formula, symmetry, case, functional, remark, result
CaPtZn2, Cmcm, -, r2SCAN, -, E_f -0.7 eV atom⁻¹
perite PbBiO2Cl, -, -, r2SCAN+rVV10, -, elongation of the Wulff shape 1.25; flatness of the equilibrium crystal shape 1.29; surface area fraction of the dominant form on the equilibrium crystal shape 24 %; mean surface energy of the equilibrium morphology 0.59 J m-2; 5 nm particle formation energy -1.403 eV atom⁻¹; Wulff shape sphericity Ψ 0.94
Al2Te2Se, No. 44, -, DD-r2SCANH with spin-orbit coupling, -, theoretical electronic band gap 3.0 eV
Li2CdGeS4, Pmn21, -, r2SCAN+rVV10, -, E_f -1.0 eV atom⁻¹
rubidium metatitanate, No. 63, -, r2SCAN+rVV10, -, shear elastic modulus 30 GPa; modulus of elasticity in tension 76 GPa
Ta5Ru6Rh, No. 71, Mo at infinite dilution, r2SCAN, -, enthalpy of solution of Mo -0.31 eV; heat of solution of molybdenum at its solubility limit -0.03 eV; relaxation volume of the Mo solute 1.6 Å3
NaY2NS2, No. 164, neutral vacant N site (Vac_N), r2SCAN, -, net moment change per monovacancy (ΔM_vac) 0.00 μB
Fe2Co2Ge, R-3m, elements: metals, r2SCAN, -, minimum swap energy ΔE_swap over pairs of unlike atoms -0.03 eV
Ni6SiAs, No. 123, -, r2SCAN, -, net magnetization 0.0 μB per atom
MnCoAl2, I4/mmm, -, r2SCAN, -, shear elastic modulus 84 GPa; modulus of elasticity in tension 209 GPa
PbHfS3, No. 62, -, HSE06, -, theoretical electronic band gap 2.0 eV
Pr2Co2I, No. 194, (0001) facet, r2SCAN, -, surface energy γ 0.4 J m-2
CuV(PO4)2, P-1, (001) surface, r2SCAN+U+rVV10, -, ionisation energy 6.5 eV
zircon gadolinium vanadate, -, -, HSE06, the magnetic order is undecided, net magnetization 0.0 μB per atom
Hg4SiS6, No. 9, -, HSE06, -, theoretical electronic band gap 1.3 eV
Cu2ZnGeSeS3, No. 8, -, "the study of doping limits (r2SCAN, against HSE06's band edges)", -, "n-type pinning energy below the CBM 0.74 eV; p-type doping limit above the VBM 0.13 eV; max(n-type doping limit below CBM, p-type doping limit above VBM) 0.74 eV"
Sr3Al2P4, C2/c, -, HSE06 with spin-orbit coupling, -, theoretical electronic band gap 1.9 eV
Y3C4, No. 128, -, r2SCAN, -, cell volume per atom 15 Å3/atom
Pd3CuGa, No. 65, -, r2SCAN, -, net magnetization 0.0 μB per atom
Mg3Ag6In, P21/m, -, r2SCAN, -, cell volume per atom 18 Å3/atom
ScIn7Si8O28, No. 5, (100) facet, r2SCAN, -, surface energy γ 1.5 J m-2
Na6Pb3P4S16, No. 160, -, r2SCAN, -, compression modulus 25 GPa
Sr2NiGe3, No. 69, "(012) facet, without spin polarization", r2SCAN, -, workfunction 3.4 eV
Hf2Zn, No. 139, (116) facet, r2SCAN, -, surface energy γ 2.1 J m-2